Compound, System, Theory, Remark, Initial-state Ga 1s binding energy relative to the average for gallium in the defect-free film [eV], Initial-state chemical shift of the Ga 1s XPS binding energy from the same atom's defect-free value [eV]
InGaZnO4 with an amorphous structure, "Ga atom (bonded to 5 O; to 6 O without the defect; 2.36 Å from the defect) at an O vacancy (charge 0; the missing O was bonded to 2 In and 2 Ga; nearest metals In at 1.6 Å, Ga at 2.0 Å, Ga at 2.4 Å, In at 2.6 Å and Zn at 2.9 Å)", r2SCAN, not checked against measurements; a learned potential made the glass; with the core hole its sign may differ, 0.28, 0.34